With r²SCAN, we obtain for La₂OTe₂ (No. 72) (temperature: 1300, phases: crystal) an AIMD crystal volume at 1300 K of 30.44 A^3/atom.